Computed values

When VRh3Zn2 [Cmmm] is calculated with r2SCAN, the mean Bader basin volume (V) is 8.9 Å³, the mean Bader basin volume (Rh) is 16.6 Å³ and the mean Bader basin volume (Zn) is 10.8 Å³.
When NaB13C2 [Imma] is calculated with r2SCAN, the mean Bader basin volume (Na) is 7.6 Å³, the mean Bader basin volume (B) is 6.8 Å³ and the mean Bader basin volume (C) is 14.5 Å³.